First-principles data

Formula & Symmetry & System & Theory & Calculated band-gap energy [eV] & experiment \\
\hline
InGaZnO4 & R3m & (11-20) surface, 5.0 Å film & PBEsol & 1.12 & bulk InGaZnO4 (R-3m): band gap = 3.5 eV (single crystal) \\